[OFR2] ZrTiTe4 (P2/m), Y(Zr) defect, substituted fraction x = 1/4: density of electronic states g(E) within roughly 0.4 eV on either side of the Fermi level = 0.327 states/eV per atom
[M06-SX] SrCaSi4 (P-3m1), Na substituting for Ca, 1 in 4: density of electronic states g(E) within roughly 0.4 eV on either side of the Fermi level = 0.129 states/eV per atom
[PBEsol] Cu3Au-type TiPt3, Cd(Ti) defect, substituted fraction x = 1/8 (remark: doubtful): density of electronic states g(E) within roughly 0.4 eV on either side of the Fermi level = 0.439 states/eV per atom
[PBEsol] GdFe2B2 (I4/mmm), neutral Gd(Fe) defect, simulation box of 25 atoms: density of electronic states g(E) within roughly 0.4 eV on either side of the Fermi level = 0.835 states/eV per atom, spin polarization near E_F = -15.67 %, total spin magnetic moment of the cell = 46.87 μB, largest local spin magnetic moment μ_spin = 6.961 μB